Simulation summary

* BaCrB2O6 in P-1: r2SCAN+U C45 -2.9 GPa, C46 -18.5 GPa, C56 -17.6 GPa
* RhRu2V3 in P4/mmm: r2SCAN reflectance (λ = 450 nm) 58 %, reflectance (λ = 550 nm) 56 %, reflectance (λ = 633 nm) 60 %, reflectance (λ = 650 nm) 60 %